Computed values

| Crystal | Symmetry | System | Theory | Remark | CBM effective mass [m0] |
|---|---|---|---|---|---|
| monoclinic Sc2In2Al3N7 | Cm | [010] axis strained uniaxially by -1.6% | r²SCAN | - | 0.87 |
| scheelite-type yttrium orthovanadate | - | -4.5% strain along the [001] axis, no transverse cell relaxation | TM | doubtful | 3.31 |
| triclinic C16H12O2Se9 | P-1 | with the lattice vectors of C16H12O2S9 | rVV10 | - | 5.53 |
| monoclinic Ba2InGaO5 | Cm | - | PBEsol | - | 0.32 |
| trigonal Mg2PbCl6 | P-31m | (0001) in-plane biaxial strain of +1.5% | LDA | - | 0.83 |
| monoclinic lead zirconate | P2_1/m | [010] axis strained uniaxially by -2.4% | PBEsol | doubtful | 0.58 |
| Cs2PbClI3 | Immm | - | PBEsol | - | 0.20 |
| orthorhombic GeH3Br | Cmc2_1 | - | HSE06+D3 | - | 0.54 |
| triclinic C4H6N4O3Se2 | P-1 | external pressure of 3 GPa | r²SCAN+rVV10 | - | 2.00 |
| cubic KBaHgSb | P-43m | - | LDA | - | 0.31 |
| monoclinic C6H7N3O3 | P2_1/c | (001) in-plane biaxial strain of +1.6% | r²SCAN | doubtful | 5.20 |
| monoclinic Hf4PdPtNi2Si4 | Pm | - | TPSS | - | 0.77 |